Compound & System & Theory & Remark & Result \\
\hline
two H at a single O vacancy site in amorphous In Ga oxide with In and Ga in the atomic ratio 1:1 & - & HSE06 (relaxed in HSE06) & a learned potential made the glass; not checked against measurements; the RPA puts such levels lower in energy & standard deviation of the (+2/0) charge transition level over sites 0.21 eV; transition energy E(+2/0), standard deviation over sites, after any downhill jump in each charge state 0.25 eV \\
surface-bound NH$_3$ on the Si-terminated (112) plane of tetragonal-phase MoSi$_2$ & periodic surface cell of 1.24 square nanometres & r2SCAN+rVV10//rev-vdW-DF2 & not checked against measurements & average chemisorption or physisorption energy per adsorbate at 0.8 per nm², negative if bound -1.09 eV; average chemisorption or physisorption energy per adsorbate at 3.2 per nm², negative if bound -0.72 eV; average chemisorption or physisorption energy per adsorbate at 4.8 per nm², negative if bound -0.56 eV \\
the reactant complex of the gas-phase protolysis NbCl5 + HN(CH3)2 → Nb(N(CH3)2)Cl4 + HCl & singlet & PBE0-D3(BJ)//ωB97X-D3(BJ) & not checked against measurements & enthalpy change from the free reactants at 298 K -115.5 kJ mol⁻¹ \\
a regular Ge-O bond near the interface of GeO2 on Ge(001) & 1.4 Å into the amorphous GeO2 from interface 1, total charge 0, reaction: Ge-O + HF → Ge-F + H-O & RPBE & one path at one site in one model; may include a change elsewhere in the stack; the bonds that change differ from those named; more than one step, with one saddle converged; the reactants have a lower arrangement; not checked against measurements & ΔE‡ (forward) 0.56 eV \\
Mo(110)-supported Au5 cluster & minimum-energy configuration found, non-reacted with the surface & r2SCAN+rVV10 & this method missed its lab check; a larger cell may hold a lower, longer shape & single-atom removal energy, referenced to an isolated adatom on the surface 0.14 eV \\
sinoite (disilicon dinitride oxide) & interstitial Ta atom (Ta$_{\mathrm{i}}$) & r2SCAN & the spin is unsure; a lower state may be missing & local magnetic moment on the Ta atom in charge state +4, within its PAW sphere 0.77 μB; local magnetic moment on the Ta atom in charge state +3, within its PAW sphere 1.41 μB; local magnetic moment on the Ta atom in charge state 0, within its PAW sphere 0.56 μB; local magnetic moment on the Ta atom in charge state -2, within its PAW sphere 0.59 μB \\
(0001) face of 4H-SiC, each outermost silicon atom capped by one OH, after exchanging 12.2 OH per square nanometer for fluorine & removal of one surface atom as CF4(g), in-plane supercell area: 0.98 nm2 & rev-vdW-DF2//r2SCAN+rVV10 & not checked against measurements; a rebuilt layer, which a real surface needn't reach; an upper bound; on the hexagonally stacked one of this polytype's two terraces; the starting surface has a lower form & removal energy at the easiest site found, with any ligands taken from the surface 14.21 eV \\
homogeneous gas-phase ligand metathesis TiCl$_4$ + SiH$_3$N(CH$_3$)$_2$ → Ti(N(CH$_3$)$_2$)Cl$_3$ + SiH$_3$Cl & - & PW6B95-D3(BJ)//ωB97X-D3(BJ) & not checked against measurements & ΔH$_{rxn}$ at 298 K -13.5 kJ mol⁻¹ \\
amorphous TiO$_2$ with 4.1×10¹⁴ OH/cm² & reaction [C4H10O3P]H* + HfCl4 → [C4H10O3P]HfCl3* + HCl at a full inhibitor layer of butylphosphonic acid (bound by BuPO3H2 + OH* → PC4H10O3* + H2O; 3.4 per nm²), less one molecule per cell,, in-plane cell area 1.46 nm², pressure of the gas 10 Pa & transition-state theory on rev-vdW-DF2//r2SCAN+rVV10 & not checked against measurements; an unconfirmed saddle; one patch of a glass that a learned potential made; the reference layer relaxed to a lower form; the separated products may be too high; with estimated vibrations & log10 of the net turnover frequency in s⁻¹ at 150 °C, neglecting competing reactions 4.1; log10 of the net turnover frequency in s⁻¹ at 250 °C, neglecting competing reactions 4.1; log10 of the net turnover frequency in s⁻¹ at 350 °C, neglecting competing reactions 3.8 \\
second transition state in the aqueous cleavage of the Si-N bond of Si(OSiH3)3-NHSiH3 (a cluster model of silicon oxynitride) by water (helped by H3PO4) & 3 further explicit waters, etchant at 1 mol/L, associative path; at this point: H transfer & ωB97M-V/SMD//B3LYP-D4 & - & Si–N(leaving group) Wiberg bond index 0.40; IAO charge on the central Si atom 1.85 e; charge of the departing N atom in the intrinsic atomic orbital basis -0.93 e \\
polar orthorhombic (Pca21) ZrO$_2$ with Ge on 6.25% of the cation sites & in-plane lattice fixed to the polar phase's (001) plane at +3% biaxial strain, most stable orientation of this phase, one Zr$_{30}$Ge$_2$O$_{64}$ special quasirandom structure & r2SCAN+rVV10 & - & effective coordination number of Ge 5.5; mean Ge bond length 1.915 Å; effective coordination number of Zr 6.1; mean Zr bond length 2.132 Å; effective coordination number of O 3.0; mean O bond length 2.113 Å \\
one In atom on suspended single-layer 1H-MoS$_2$ with one O substituting for S on the upper side & relaxed adsorption geometry, approach from above & r2SCAN+rVV10 & this method missed its lab check & z coordinate relative to the sheet's mid-plane 3.28 Å \\